Calculated properties

ordered InP0.5As0.25Sb0.25 (space group P3m1, No. 156)
functional: r2SCAN
a: 4.314 Å
c-axis length: 14.23 Å

HfZr2MoC4 (space group P-1), F substituting for C (next to 2 Hf, 1 Mo and 3 Zr), 1 in 16
functional: r2SCAN
a: 3.268 Å
b lattice parameter: 5.632 Å
c-axis length: 5.635 Å
avg. dopant–NN distance (6 neighbors): 2.473 Å
volume change per atom: 1.166 %

CaPdAl6 (space group P4/mmm), Cu substituting for Pd, 1 in 4
functional: r2SCAN
a: 4.209 Å
c-axis length: 8.643 Å
avg. dopant–NN distance (8 neighbors): 2.516 Å
volume change per atom: -0.801 %

ScAuZnIn (space group F-43m)
functional: r2SCAN
a: 6.666 Å